Computed values

silver palladium fluoride (Ag3PdF7) (space group Cm) by r²SCAN → F rms displacement from equilibrium along a, ⟨u_a²⟩^(1/2), at 298 K 0.149 angstrom, rms displacement of F along the b axis at 298 K 0.152 angstrom, F c-axis RMS displacement at 298 K 0.166 angstrom
GaCuTeSe (space group R3m) by r2SCAN+rVV10 → Se c-axis RMS displacement at 298 K 0.105 angstrom, u_rms,⊥c(Se, 298 K) 0.106 angstrom